Calculated properties

crystal & space group & case & functional & remark & result \\
\hline
amorphous InGaZnO4 quenched at 3 K/ps & - & O atom (bonded to 3 In; to 4 In without the defect; 3.45 Å from the defect) at interstitial H (charge -1; as a hydroxyl; nearest metals Ga at 2.3 Å, Zn at 2.5 Å, Zn at 2.6 Å, In at 3.0 Å and Zn at 3.1 Å) & LAK on r²SCAN geometries & such values missed their lab check; a learned potential made the glass; it may ionize in a larger cell; metals trap two of the electrons, and in HSE06 such forms are almost never as stable as charge +1 & NQCC C_Q for ¹⁷O 5.00 MHz \\
OH-terminated α-cristobalite SiO2(101) bearing 4.9 single Si–OH groups per square nanometer & - & Si atom (in C4H12NO3Si; bonded to N and 2 C, and to O of the surface) of the adsorbed product of the step O-SiMe2(NMe2)* + O3 → O-SiMe2(NMeCH2-OOOH)* (earlier: SiMe2(NMe2)2 binds at O-H and loses NMe2 as HNMe2), at a coverage of 0.61/nm² & HSE06 ΔSCF on r²SCAN+rVV10 geometries & not checked against measurements; the product may have lower forms & Si 2p3/2 core-electron binding energy shift (ΔCEBE) relative to Si attached to 2 N and 2 C in gaseous (Me2N)2SiMe2 1.21 eV \\
aqueous cleavage of the Si-O bond of Si(OH)F2-OSiH3 (a cluster model of SiO2) by water (helped by acetic acid) & - & 3 extra explicit H2O, [etchant] = 1 M, associative pathway & r²SCAN-D4/SMD//B3LYP-D4 & this method missed its lab check; the change with temperature is unreliable & log10 of the Eyring rate constant per bond (s⁻¹) at 80 °C and 1 M etchant 6.2 \\
amorphous In-Ga-Zn oxide (In:Ga:Zn = 1:3:2) & - & O atom (bonded to 2 Ga and 2 Zn; 3.24 Å from the defect) at interstitial H (charge -1; as H on metal; nearest metals Zn at 1.9 Å, In at 1.9 Å, Ga at 2.6 Å, In at 2.8 Å and Zn at 2.8 Å) & r2SCAN meta-GGA & such values missed their lab check; a learned potential made the glass; usually not the lowest form at this charge; includes a lasting rearrangement of the glass & NQCC C_Q for ¹⁷O 2.88 MHz; electric field gradient asymmetry parameter 0.82 \\
interstitial H in amorphous In-Zn oxide (In:Zn = 1:2) & - & mean over 7 sites with 1 In + 1 Zn around the site & HSE06 hybrid DFT & a learned potential made the glass; probably too shallow; leaves out levels buried in the valence band; some of its traps are shallow in r2SCAN, and may ionise in a larger cell & filled Kohn-Sham level of H relative to the conduction band minimum, charge -1 -1.60 eV \\
aluminum nitride & No. 186 & Sn_Al at the (0001) I2 stacking fault, charge state +1 & PBEsol on r²SCAN geometries & not checked against measurements & dopant segregation energy at the site closest to the fault plane, taken from the side of the polar fault with the lower dopant energy, negative values meaning segregation is favored 0.148 eV; minimum segregation energy over sites near the planar fault, for the side of the polar fault on which the defect has the lower energy, negative if bound to the fault 0.010 eV \\
Si(CH3)3(OC(CH3)(CHC(CH3)(O)))* → acac* + Si(CH3)3* on Mo(110) & - & acac: acetylacetonate & RPBE//rev-vdW-DF2 & it probably has a faster way to split & activation energy (Ea) relative to the adsorbed reactant state 0.85 eV; saddle-point energy with respect to the gaseous reactant 0.13 eV \\
hafnium oxide & No. 29 & N_{O}-Mg_{Hf} associate, most favourable atomic arrangement for each defect charge & HSE06 hybrid DFT & not checked against measurements & minimum principal component of the elastic dipole tensor, charge state +3, Fermi level at the valence band maximum (positive for expansion) 4.1 eV; middle of the three eigenvalues of the elastic dipole P, charge state q = +3, Fermi level pinned at the VBM, P > 0 for expansion 7.8 eV; largest principal elastic dipole component, q = +3, Fermi level referenced to and set at the VBM (positive sign for lattice dilation) 19.5 eV \\